DFT results

When the copper magnesium titanium sulfide Cu2MgTiS4 (space group No. 121) is calculated with r2SCAN with HSE06 band edges, the p-type limit of EF − EV is 0.21 eV and the n-type doping limit below the CBM is 1.09 eV. We ran HSE06 on diffusion of zinc-site silicon via zinc vacancies in zinc oxide ZnO (net charge 0) (remark: this method missed its lab check) and found that its Em in the (0 0 1) plane is 2.61 eV. When a (001) slab of strontium calcium zinc fluoride SrCaZn2F8 (space group No. 82) (terminated by 2 F over SrZn, from the bulk band edges) is calculated with HSE06, the ionisation energy is 9.95 eV. We ran r2SCAN+rVV10 with HSE06 band edges on a bismuth vacancy in barium bismuth selenide Ba3Bi2Se6 (space group No. 12) (4i site at (0.37, 0, 0.45), under the growth conditions most favorable for the defect) (remark: further charges may be stable) and found that its formation energy in the +1 charge state with the Fermi level at the valence band maximum is 0.99 eV, its formation energy in the 0 charge state with the Fermi level at the valence band maximum is 1.99 eV, its formation energy in the -1 charge state with the Fermi level at the valence band maximum is 2.22 eV and its formation energy in the -3 charge state with the Fermi level at the valence band maximum is 4.13 eV. When a gallium vacancy in ZnGa2GeN4 (space group No. 121) is calculated with r2SCAN with HSE06 band edges, the N_unpaired (q = +3) is 0.00, the N_unpaired (q = +2) is 1, the N_unpaired (q = +1) is 0.00, the N_unpaired (q = 0) is 3, the N_unpaired (q = -1) is 2 and the N_unpaired (q = -2) is 1. We ran r²SCAN on a (001) slab of SrRu2SiP (space group No. 107) (terminated by half a layer of Sr over Si) and found that its workfunction is 1.56 eV. When a (001) slab of Cd2Ge2AsP3 (space group No. 5) (terminated by half a layer of As over Cd, from the bulk band edges) is calculated with r²SCAN, the ionisation energy is 4.71 eV. We ran r2SCAN+U on a (110) slab of pyrochlore Mn2Sc2O7 (terminated by half a layer of O over half a layer of MnSc, half a layer of O and MnScO3) and found that its surface energy σ is 1.49 J m⁻². We ran r2SCAN+rVV10 on BaSeS (space group No. 63) and found that its computed lowest direct bandgap is 1.40 eV. When N on Te's site in MgCdTe2 (space group R3m) (site 3a at 0 0 0.37) is calculated with r2SCAN+rVV10 with HSE06 band edges, the trap level Et − Ev (0/-) is 0.11 eV and the trap depth Ec − Et (0/-) is 2.11 eV. When a (110) slab of mooihoekite Cu9Fe9S16 (terminated by Cu2Fe2S4 over Cu2Fe2S4 and Cu3Fe3S4) is calculated with r²SCAN, the workfunction is 5.77 eV. We ran r²SCAN on a (001) slab of Nb-Rh compound NbRh (space group No. 51) (terminated by Nb over 2 Rh) and found that its half the trace of the surface stress tensor (tensile positive) is 2.0 N/m. We ran r2SCAN+U on a (011) slab of AgMnPO4 (space group No. 2) (terminated by 4 O over Mn) and found that its surface energy σ is 0.61 J m⁻². We ran r2SCAN with HSE06 band edges on a sulfur-on-aluminum antisite defect in Ag2Al2TeS3 (space group No. 5) (remark: further charges may be stable) and found that its emission FWHM at 300 K for electron capture in charge state 0 is 0.36 eV. When zirconium replacing yttrium in gamma-Y2Si2O7 is calculated with HSE06, the trap level Et − Ev (+/0) is 5.23 eV, the trap depth Ec − Et (+/0) is 1.50 eV, the trap level Et − Ev (0/-) is 6.55 eV and the trap depth Ec − Et (0/-) is 0.18 eV. We ran r²SCAN on a (101) slab of manganese iron gold nitride MnFe2AuN (space group No. 123) (terminated by MnFe over FeAuN) and found that its workfunction is 3.83 eV. We ran r²SCAN on a (001) slab of Ta-W-Fe compound Ta4W3Fe (space group No. 47) (terminated by TaFe over TaW) and found that its workfunction is 4.45 eV. We ran r²SCAN on the (11-20) surface of BaMg6Ag4 (space group P-6m2) (ending in Mg2Ag over BaMg2Ag2) and found that its workfunction is 3.39 eV. We ran HSE06 on the complex formed by an yttrium vacancy and germanium replacing yttrium in cubic Y2O3 (space group No. 206) (remark: the host may rearrange around Ge_Y–v_Y(+1)) and found that its trap level Et − Ev (+/2-) is 1.75 eV and its trap depth Ec − Et (+/2-) is 3.91 eV. We ran r²SCAN on a (0001) slab of Y-Rh-Al compound Y10RhAl3 (space group No. 194) (terminated by 3 Y over Y3RhAl3) and found that its workfunction is 2.78 eV. When F on Se's site in La2CuGaSe5 (space group Cmc21) (site 4a at 0 0.31 0.34) is calculated with r2SCAN+rVV10 with HSE06 band edges, the trap level Et − Ev (+/-) is 1.23 eV and the trap depth Ec − Et (+/-) is 0.18 eV. We ran r²SCAN on a (001) slab of CrB-type PrNi (terminated by PrNi over PrNi) and found that its workfunction is 3.08 eV. When a native hydrogen interstitial in In(SeO3)(OH) (space group No. 2) is calculated with r2SCAN with HSE06 band edges, the N_unpaired (q = +1) is 0.00, the N_unpaired (q = 0) is 1 and the N_unpaired (q = -1) is 0.00. When the (130) surface of MgCr2O4 (space group Cmcm) (ending in O over Mg) is calculated with r2SCAN+U, the E_CBM − ESS (lowest unoccupied surface state) is 0.98 eV and the half the trace of the surface stress tensor (tensile positive) is 2.6 N/m.